Simulation summary

Q: What does DFT-PBEsol give for randomly distributed substitutional Si on Al sites in IrAl (Pm3̄m, No. 221) (24% of Al sites, equivalent to 11.8 per 100 total lattice sites) (remark: a cell changed shape, which a film might not allow)?
A: The shortest distance from Si to the nearest Si is 2.88 Å, the shortest distance from Si to the nearest Al is 2.77 Å, the shortest distance from Si to the nearest Ir is 2.43 Å, the shortest distance from Al to the nearest Al is 2.69 Å, the shortest distance from Al to the nearest Ir is 2.50 Å and the shortest distance from Ir to the nearest Ir is 2.76 Å.

Task: estimate the DFT-PBEsol result for randomly distributed substitutional Os on Si sites in osmium monosilicide (Pm3̄m, No. 221) (6.1 per 100 lattice sites, i.e. 12% of the Si sublattice, ferromagnetic initialization) (remark: relaxed without spin).
Answer: shortest distance from Si to the nearest Si 2.69 Å, shortest distance from Si to the nearest Os 2.30 Å and shortest distance from Os to the nearest Os 2.45 Å